Calculated properties

We ran DD-RSH-CAM on a K_i center in h-BN and found that its closest potassium–nitrogen distance, charge state +1 is 2.56 angstrom and its closest potassium–boron distance, charge state 0 is 2.40 angstrom.
When a K_Si center in α-Si3N4 (No. 159) (on the 6c site with 4 N neighbours at a mean 1.74 Å) is calculated with HSE06 hybrid DFT (remark: this charge state isn't settled), the closest potassium–nitrogen distance, charge state +1 is 2.52 angstrom, the magnitude of the K displacement from its lattice site for defect charge +1 is 2.92 angstrom, the closest potassium–nitrogen distance, charge state 0 is 2.49 angstrom, the magnitude of the K displacement from its lattice site for defect charge 0 is 2.39 angstrom, the closest potassium–nitrogen distance, charge state -1 is 2.51 angstrom and the magnitude of the K displacement from its lattice site for defect charge -1 is 2.30 angstrom.